Mg2Ni3In3 (space group P6_3/mcm, No. 193), neutral antisite nickel on the magnesium sublattice (NiMg), 32-atom host supercell, chemical potentials taken from the elemental phases; HSE06 hybrid DFT (remark: doubtful: it includes the strain energy of another functional's geometry); formation enthalpy 0.93 eV
TiNbCN (space group P-6m2, No. 187), neutral niobium vacancy (VNb) (next to 4 C and 1 N), 36-atom host supercell, chemical potentials taken from the elemental phases; GGA-PBEsol; formation enthalpy 4.62 eV